Al2B2PN3 (space group Fmm2) by r²SCAN+D3(BJ) (remark: doubtful: the cell and its end members may not have kept one structure) -> enthalpy of mixing ΔH_mix from the P-4m2 end members AlBN2 and AlBP2 293.8 meV/atom